| formula | symmetry | system | method | remark | N↑ − N↓ in the atom's Voronoi cell [electrons] |
|---|---|---|---|---|---|
| Si | - | W in an interstitial position, charge +1, spin 1/2, about C3v symmetry, nucleus: Si with 4 Si at 2.35 to 2.37 Å, 5.93 Å from the atom with the most spin, mean of 3 alike | PBEsol on HSE06 geometries | sensitive to the k-mesh | 0.008 |
| 4H-SiC | P63mc | defect pair of a C vacancy and substitutional N on the C site, 4H polytype, charge 0, spin 1/2, on the hexagonal site of C and the quasi-cubic site of C, about Cs symmetry, nucleus: Si with 4 C at 1.88 to 1.91 Å, 3.11 Å from the atom with the most spin, mean of 2 alike | PBEsol on HSE06 geometries | - | 0.007 |
| low quartz (SiO2) | - | defect pair of H in an interstitial position and a Si vacancy, charge +1, spin 1, about C1 symmetry, nucleus: Si with 4 O at 1.61 to 1.62 Å, 3.29 Å from the atom with the most spin | r²SCAN on HSE06 geometries | - | 0.000 |
| monoclinic HfO2 | P21/c | substitutional Ni on the Hf site, charge 0, spin 1, about C1 symmetry, nucleus: Ni with 6 O at 1.86 to 2.18 Å, part of the defect and with the most spin | DD-PBE0 on HSE06 geometries | the ground state is unsure | 0.995 |
| β-Si3N4 | - | defect pair of O in an interstitial position and substitutional C on the N site, charge +2, spin 1/2, on the N site with 3 Si at a mean 1.73 Å, about C1 symmetry, nucleus: Si with 3 N at 1.67 to 1.70 Å and 1 O at 1.78 Å, 2.62 Å from the atom with the most spin | PBEsol on HSE06 geometries | - | 0.012 |
| monoclinic ZrO2 | - | zirconium–oxygen divacancy, charge -3, spin 1/2, on the O site with 3 Zr at a mean 2.09 Å, about C1 symmetry, nucleus: O with 4 Zr at 2.12 to 2.28 Å, 4.93 Å from the atom with the most spin | r²SCAN on HSE06 geometries | - | 0.010 |
| BN | F-43m | N self-interstitial, charge +1, spin 1, about D2d symmetry, nucleus: N with 4 B at 1.52 to 1.58 Å, 2.25 Å from the atom with the most spin, mean of 8 alike | r²SCAN on HSE06 geometries | - | 0.040 |
| zinc-blende SiGe | - | Fe in an interstitial position, an ordered alloy, charge +1, spin 3/2, about C3v symmetry, nucleus: Si with 4 Ge at 2.40 Å, 4.65 Å from the atom with the most spin, mean of 3 alike | DD-PBE0 on HSE06 geometries | - | 0.007 |